DFT results

We ran PET-OMat-S (machine-learned potential) on orthorhombic MoW2NbSi8 (space group Cmmm, No. 65) (remark: without LO-TO splitting) and found that its highest phonon wavenumber at q = 0 (without LO–TO splitting) is 419 1/cm.
We ran SevenNet-0 (machine-learned potential) on AuCd2GaTe4 (space group I-42m) (remark: without LO-TO splitting) and found that its highest phonon wavenumber at q = 0 (without LO–TO splitting) is 167 1/cm.